[optB88-vdW//rev-vdW-DF2] the reaction Ru(EtCp)(dmpd)* → Ru(dmpd)* + (EtCp)* on Ru(10-11), dmpd: 2,4-dimethylpentadienyl (remark: this method puts whole depositions too far uphill): ΔrE for separately adsorbed species = -3.28 eV
[rev-vdW-DF2//r2SCAN+rVV10] α-cristobalite SiO2(101) with a single-silanol surface concentration of 4.9 × 10¹⁴ cm⁻², reaction O-H* + Mg(EtCp)2 → O-Mg(EtCp)* + EtCpH (first ligand exchange), 1.63 nm² cell (remark: not checked against measurements): overall reaction energy ΔE (isolated reactants → isolated products) = -0.29 eV, E(separated products) − E(separated reactants) at the best site found = -1.04 eV, reaction energy ΔE from non-interacting reactants to adsorbed products, desorption not included = -1.34 eV, desorption energy of the gaseous byproduct = 1.05 eV
[r²SCAN] amorphous phase of In-Ga-Zn-O with 10:1:1 cation stoichiometry, O atom (bonded to 3 In and 1 Ga; to 4 In without the defect; 2.38 Å from the defect) at an O vacancy (charge 0; the missing O was bonded to 2 Ga and 1 Zn; nearest metals Ga at 1.5 Å, Ga at 1.7 Å, Zn at 2.1 Å, Ga at 3.2 Å and In at 3.5 Å) (remark: such values missed their lab check; a learned potential made the glass; it may ionize in a larger cell): C_Q(¹⁷O) = -2.55 MHz, asymmetry parameter η of the electric field gradient tensor = 0.50
[rev-vdW-DF2] pristine W(110), ordered monolayer of the carboxylic acid C12H24O2 (R-COOH → RCOO* + ½ H2, R = undecyl), 4.04 molecules per nm², 2 per cell (remark: a carboxylate has bent over, and binds through its carbon too): average number of molecule–surface bonds = 4 per molecule, mean C_ads–W_surf bond length = 2.42 Å
[LAK ΔSCF on r2SCAN geometries] orthorhombic-phase Hf0.5Zr0.5O2 with TiN(111) top and bottom electrodes and 5.6 O atoms added per nm², O atom (bonded to 1 Ti at 1.92 Å and 2 Zr at 2.00 to 2.06 Å; 2.5 Å from the defect's centre; 1.9 Å into the orthorhombic Hf0.5Zr0.5O2 from the electrode's outer plane that the polarization points away from) at interstitial N (1.4 Å outside the electrode's outer plane that the polarization points away from) in a stack (remark: atoms' shifts narrowly missed their lab check; one small model of the interface; the oxide has a head-to-head domain wall; includes a wider rearrangement of the stack; atoms move off their sites; the shift's zero is unsure by a few tenths of an eV): oxygen 1s binding-energy shift relative to the mean line of defect-free orthorhombic Hf0.5Zr0.5O2 atoms 3 to 5.5 Å from the metal = -1.72 eV
[rev-vdW-DF2//r2SCAN+rVV10] Si0.5Ge0.5(100)-(2×1), with one Cl on each dimer atom, etch step (*Si)GeCl3 + H(g) → *Si• + GeHCl3(g) (H• breaking the last Ge-Si back bond, from the Ge side; once the site has reacted with 2 Cl2), at a site with one Ge that starts bonded to Cl at 2.18, Cl at 2.18, Cl at 2.20, Cl at 2.77 and Si at 2.53 Å, whose 2.53 Å bond breaks, 1.22 nm² cell (remark: not checked against measurements; includes the strain of a crowded layer; one random arrangement of the alloy): binding energy of the reactant to the surface (negative if bound) = -0.04 eV, ΔEr for the most favorable site identified (isolated reactants → isolated products) = -3.19 eV
[optB88-vdW//rev-vdW-DF2] cyclo-CH2CH2CH2CH2CH_ads at the Rh(100) surface (remark: the same calculation in rev-vdW-DF2 missed its lab check; some starts fell apart, so it may be short-lived): formation energy relative to CH4(g) and H2(g) = 3.19 eV
[PBEsol on HSE06 geometries] InGaZnO4 in P2/m, Re on Ga's site, Ga and Zn ordered in rows, charge +2, spin 1, about Cs symmetry, nucleus: O with 1 Re at 1.81 Å and 2 Zn at 2.08 Å, 1.81 Å from the atom with the most spin: ¹⁷O isotropic hyperfine coupling constant = -1.58 MHz, axial component of the ¹⁷O hyperfine tensor, (A∥ − A_iso)/2 = -9.91 MHz, ¹⁷O nuclear quadrupole coupling e²Qq/h = 5.28 MHz, ∫(ρ↑ − ρ↓) dV over the atom's Voronoi cell = 0.121 electrons
[r2SCAN-D4/SMD//B3LYP-D4] aqueous cleavage of the Si-H bond of Si-H on the dimer of a nine-atom cage cut from Si(100) and capped with H (a cluster model of silicon) by F⁻ with NH4⁺, 3 further explicit waters, etchant at 1 mol/L, its parts already together, associative path (remark: this method missed its lab check): Δ‡G at 25 °C (greatest increase from the reactants or any preceding local minimum) = 111.5 kJ mol⁻¹, log10 of the pseudo-first-order Eyring rate constant per bond in s⁻¹ at 25 °C and 1 mol/L preassociated etchant = -6.7
[r²SCAN] interstitial H near the interface of SiO2 on 4H-SiC(1-100), 5.6 Å into the amorphous SiO2 from interface 2, bonded to 1 O at charge +1, bonded to 1 O at charge -1, Fermi level at the VBM of 4H-SiC, against H2 molecules (remark: one site in one model; the H stays a proton, with its electrons on the stack's own atoms; not checked against measurements): defect formation energy E_f for q = 0 = 2.09 eV
[HSE06 ΔSCF on r2SCAN geometries] amorphous phase of In-Ga-Zn-O with 1:2:1 cation stoichiometry, metal with a share of the trapped electrons at interstitial H (charge -1; with two electrons trapped on metals) (remark: not checked against measurements; a learned potential made the glass; without the cell's charged background, about 0.2 eV higher per unit of positive charge; some sites may ionize in a larger cell; most sites include a lasting rearrangement of the glass; most sites are probably less stable than at charge +1): mean In 3d binding energy of the 9 sites bound to 3 O minus that of all In atoms in the defect-free film = -0.38 eV, mean In 3d binding energy of the 13 sites bound to 4 O minus that of all In atoms in the defect-free film = -0.51 eV, mean In 3d binding energy of the 4 sites bound to 5 O minus that of all In atoms in the defect-free film = -0.48 eV
[r²SCAN] N on O's site with added H near the interface of amorphous HfO2 on amorphous InGaZn4O7, 0.5 Å into the amorphous InGaZn4O7 from interface 1 (remark: one site in one model; the defect moves or rebonds away from this site; the passivant doesn't stay bonded at the defect; includes a wider rearrangement of the stack; its depth differs with its charge; not checked against measurements): reaction energy for defect passivation using H2 molecules as source or sink of atoms, Fermi level at the middle of the amorphous InGaZn4O7 band gap (exothermic negative) = -1.06 eV